- In₂TeSe, 2D sheet: r2SCAN (remark: doubtful) electron affinity 4.09 eV
- NbTa2MoC4 (Cmm2): PBE DOS near EF (about ±0.2 eV) 0.710 states/eV per atom
- SrCaNF (No. 160): PET-MAD-S 1.6 (machine-learned potential) mean atomic volume 17.2 Å^3/atom
- Ta (tantalum metal) (No. 229): SCAN bulk modulus K 210 GPa [experiment: bulk modulus = 196.3 GPa (bcc, polycrystal, 298 K)]